{"formula": "a-InGaZnO (In:Ga:Zn = 5:1:6)", "case": "Zn atom (bonded to 5 O; 3.03 Å from the defect) at an O vacancy holding one H (charge -1; as H on metal; the missing O was bonded to 2 In and 2 Zn; nearest metals Zn at 1.8 Å, In at 2.0 Å, Zn at 2.3 Å, In at 2.7 Å and In at 3.7 Å)", "xc": "r²SCAN", "remark": "not checked against measurements; a learned potential made the glass; it may ionize in a larger cell; metals trap two of the electrons, and in HSE06 such forms are almost never as stable as charge +1; without the cell's charged background, about 0.2 eV higher per unit of positive charge; with the core hole its sign may differ", "initial-state Zn 1s binding-energy shift (relative to its element's mean in the defect-free film) [eV]": -0.31, "initial-state Zn 1s binding-energy shift (relative to the same atom without the defect) [eV]": -0.41}
{"formula": "[1-210]-tilt symmetric grain boundary on (30-32) in hcp-Ti", "xc": "r²SCAN", "remark": "this method missed its lab check; may depend on the cell's size", "grain boundary energy [J/m²]": 0.626, "excess volume per area [Å]": -0.02}
{"formula": "zero-bias junction of FE Hf₀.₅Zr₀.₅O₂(001) (Pca2_1) with Ti-terminated TiN(111) on both sides", "case": "thickness 8 cation planes, ordered alloy, NaCl-type TiN strained to the film, abrupt single-domain model, cubic fluorite as the polarization reference, top interface with 1/2 additional O per outermost cation, polarization down (away from the top)", "xc": "PBEsol on r2SCAN+rVV10 geometries", "remark": "the same calculation in HSE06 missed its lab check; the film became distorted at an interface", "electron barrier (interface that the polarization points away from) [eV]": 0.56, "electron barrier (interface that the polarization points toward) [eV]": 0.45, "hole barrier (interface that the polarization points away from) [eV]": 3.46, "hole barrier (interface that the polarization points toward) [eV]": 3.56}
{"formula": "amorphous InGaZnO4 (cooled at 3 K/ps)", "case": "In atom (bonded to 5 O and 1 H; to 6 O without the defect; 2.02 Å from the defect) at an O vacancy holding one H (charge +1; as H on metal; the missing O was bonded to 2 In and 1 Ga; nearest metals Ga at 1.9 Å, In at 2.0 Å, In at 2.4 Å, Ga at 3.3 Å and Zn at 3.4 Å)", "xc": "HSE06 on r2SCAN geometries", "remark": "such values missed their lab check, which had only other elements; a learned potential made the glass", "quadrupole coupling C_Q of ¹¹⁵In [MHz]": -165}
{"formula": "Ni–ring bond cleavage on Si-terminated NiSi₂(111) (Ni(cyclo[CCHCHCHCH])(CH₂CHCH₂)* → Ni(CH₂CHCH₂)* + cyclo[CCHCHCHCH]*)", "xc": "harmonic transition-state theory on RPBE//rev-vdW-DF2", "remark": "the barrier may be far too high, as the path may not begin at the reactant's lowest pose", "log10 of the forward rate constant in s⁻¹ (200 °C)": 10.7, "log10 of the forward rate constant in s⁻¹ (300 °C)": 11.3, "log10 of the forward rate constant in s⁻¹ (400 °C)": 11.8, "log10 of the backward rate constant in s⁻¹ (300 °C, per site at unit coverages)": 4.5}
{"formula": "monoclinic HfO2", "sg": "P21/c", "case": "Mg on Hf's site next to Sn on Hf's site, charge 0, atom: O with 1 O at 1.49 Å, 1 Mg at 2.06 Å and 1 Hf at 2.20 Å, 2.1 Å from the defect", "xc": "HSE06 ΔSCF on r2SCAN geometries", "remark": "such values missed their lab check", "core-level O 1s binding-energy shift (relative to the same site in the perfect crystal) [eV]": 2.25, "core-level O 1s binding-energy shift (relative to the mean over O's sites in the perfect crystal) [eV]": 1.99}
{"formula": "replacement of H₂O in [AuI(H₂O)] by I⁻ to form [AuI₂]⁻ in aqueous solution", "xc": "DLPNO-CCSD(T)/CBS//B3LYP-D4 plus ωB97M-V/SMD solvation with no outer waters", "remark": "the same calculation in ωB97M-V/SMD missed its lab check; the method's mean absolute error on like measurements is 9.5 log units", "log10 of the binding constant at 25 °C": 15.4}
{"formula": "pseudomorphic copper on platinum (110)", "xc": "RPBE", "remark": "the same calculation in r2SCAN+rVV10 missed its lab check on wetting; two layers have merged into one denser, buckled layer", "energy per atom to add monolayer 3 from the unstrained bulk metal [eV]": -0.04}
{"formula": "amorphous HfF4", "case": "reaction Hf* + 4 F* + 2 PMe3(g) → Hf vacancy + HfF4(PMe3)2(g) at a top Hf atom (originally bonded to 6 F), 1.39 nm² cell", "xc": "ωB97M-V//r2SCAN+rVV10", "remark": "not checked against measurements; one site of one small amorphous model", "overall reaction energy per atom removed [eV]": 1.36}
{"formula": "bare Si(100), with buckled dimers (p(2×2))", "case": "surface Si atom (bonded to 3 Si, and to F of the adsorbate; 0.3 Å below the adsorbate-free surface's top heavy atom; one of 2 alike) beside reacted octafluorocyclobutane (split into C4F6 (with no bond to the surface) and 2 × F (on Si)), coverage 0.85 per nm²", "xc": "r2SCAN+rVV10", "remark": "other products may be lower", "shortest bond length Si-Si [Å]": 2.35, "longest bond length Si-Si [Å]": 2.41, "bond length Si-F (to the adsorbate) [Å]": 1.61}
{"formula": "4H-silicon carbide", "case": "copper at an interstitial site (Cuᵢ), most stable configuration on the diffusion path", "xc": "r²SCAN", "remark": "a rival form or path lies close; not checked against measurements", "lowest principal value of the elastic dipole (positive if it expands the crystal) (charge +1, Fermi level at the valence band top) [eV]": 11.6, "middle principal value of the elastic dipole (positive if it expands the crystal) (charge +1, Fermi level at the valence band top) [eV]": 16.0, "highest principal value of the elastic dipole (positive if it expands the crystal) (charge +1, Fermi level at the valence band top) [eV]": 16.0}
{"formula": "amorphous SiO2 with 4.1 OH per nm²", "case": "tetrakis(dimethylamido)hafnium adsorbed on a full inhibitor layer of methanesulfonic acid (bound by MeSO3H + OH* → CH3SO3* + H2O; 3.4 per nm²), 1.45 nm² cell", "xc": "r2SCAN+rVV10", "remark": "not checked against measurements; one patch of a glass that a learned potential made; the adsorbed precursor has a lower state, perhaps behind a barrier; the slab has a lower form", "molecular adsorption energy (negative if bound) [eV]": -0.90}
{"formula": "CH₂CCH* fragmentation step giving CH₂C* + CH* on a θ-CuAl₂(001) slab terminated by Al", "xc": "rev-vdW-DF2", "C-C distance in the transition state (breaking bond) [Å]": 2.25, "magnitude of the transition state's imaginary frequency (rigid slab) [cm-1]": 383, "net Bader charge on the adsorbate in the transition state [e]": -2.74, "zero-point correction to the forward barrier [eV]": -0.10}
{"formula": "P-doped silica glass (PSG, atomic P/Si = 1/8, Si₃₂P₄O₇₄ supercell)", "case": "one Kr atom, at the bottleneck of one simulation cell, within a ring of 7 Si, 2 P and 9 O, centered 1.93 Å from the nearest atom of the unperturbed glass, shortest contact Kr···O 2.66 Å", "xc": "r2SCAN+rVV10", "remark": "the glass is a bond-switching model", "length of the hop over the barrier [Å]": 4.1, "largest net move of an atom of the glass in the hop over the barrier [Å]": 0.8, "barrier of that single hop from its shallower side (at coarser settings) [eV]": 0.23, "barrier of that single hop from its deeper side (at coarser settings) [eV]": 1.40}
{"formula": "bare W(110) slab", "case": "one impact of a neutral 35 eV Ar atom, normal incidence, aimed 0.1 Å from the topmost W atom, impact parameters 0.10 Å to top-layer W and 1.48 Å to W lying 2.1 Å below the top, slab temperature 0 K, at maximum force on the projectile", "xc": "PBEsol on r2SCAN geometries", "remark": "not checked against measurements; one trajectory, not a mean", "potential energy (relative to the slab at rest and the projectile far away) [eV]": 28.44}
{"formula": "CH₃CH₂CH₂CH₂(a) → CH₃CH₂CHCH₂(a) + H(a) on the Ru(0001) facet", "xc": "r2SCAN+rVV10//rev-vdW-DF2", "remark": "not checked against measurements", "reaction energy (each species adsorbed separately) [eV]": -0.63}
{"formula": "P42/nmc tetragonal ZrO₂, Ca on 3.12% of cation sites, compensating O vacancies on 1.56% of O sites", "case": "+3% biaxial strain relative to the polar phase's (111) plane, lowest-energy orientation for this phase, one Zr₃₁CaO₆₃ SQS cell", "xc": "r2SCAN+rVV10", "remark": "this method missed its lab check; the tetragonal cell is distorted, and is tetragonal only on average; linear only in small fields", "mean static permittivity (at fixed strain)": 39.7, "static permittivity normal to the film (at fixed strain, with its fourfold axis at about 55° to the film's normal)": 29.2, "lowest principal static permittivity (at fixed strain)": 20.9, "middle principal static permittivity (at fixed strain)": 35.9, "highest principal static permittivity (at fixed strain)": 62.3}
{"formula": "aqueous-phase deprotonation step [Si(C₂HO₄)(OH)₃(H₂O)] → [Si(C₂O₄)(OH)₃]⁻ + H₂O + H⁺", "case": "ligand, in any protonation state: oxalate", "xc": "DLPNO-CCSD(T)/CBS//B3LYP-D4 plus ωB97M-V/SMD solvation with no outer waters and a literature proton hydration energy", "remark": "the same calculation in ωB97M-V/SMD missed its lab check; the method's mean absolute error on like measurements is 4.4 log units", "pKa at 25 °C": -6.4}
{"formula": "gas-phase dissociative electron attachment e⁻ + ZrCl2(OMe) → ZrCl2 + OCH3⁻", "xc": "PBE0-D3(BJ)//ωB97X-D3(BJ)", "remark": "not checked against measurements", "thermochemical threshold energy at 0 K [eV]": 3.70}
{"formula": "gaseous Ru(OH)", "case": "name: hydroxoruthenium", "xc": "ωB97X-D3(BJ)", "Ru-O distance [Å]": 1.905}
{"formula": "surface-hydroxylated hexagonal La₂O₃(0001) with a rearranged, OH-bearing structure, after adsorption of 3.3 × 10¹⁴ HF molecules/cm²", "case": "A = 1.20 nm² per surface cell", "xc": "RPBE//r2SCAN+rVV10", "remark": "a rebuilt layer, which a real surface needn't reach", "shift of the vacuum level from the unmodified surface (against the potential deep in the slab) [eV]": 0.38}
{"formula": "amorphous WO3 with 4.1 OH per nm² (a model of tungsten's native oxide), carrying the product of O-H* + Ru(EtCp)2 → O-Ru(EtCp)* + EtCpH", "case": "reaction Ru(EtCp)* + H2 → RuH* + EtCpH, 1.46 nm² cell", "xc": "r2SCAN+rVV10", "remark": "one patch of a glass that a learned potential made; the reference surface relaxed to a lower form", "length of the new Ru-H bond in the product [Å]": 1.58}
{"formula": "PH* dissociation to H* and P* on the Al/Ir-terminated IrAl(110) surface", "xc": "optB88-vdW//rev-vdW-DF2", "remark": "the same calculation in rev-vdW-DF2 missed its lab check; the saddle is mainly another motion than the bond's breaking", "activation barrier from the adsorbed reactant [eV]": 0.49}
{"formula": "one extra H2O molecule (intact or dissociated into two OH groups) in amorphous In-Ga-Zn-O (In:Ga:Zn = 4:1:1)", "case": "averaged over sites lining the voids", "xc": "HISS", "remark": "a learned potential made the glass; not checked against measurements, and a related check on crystals missed", "energy as two hydroxyls less that as the whole molecule [eV]": -0.82}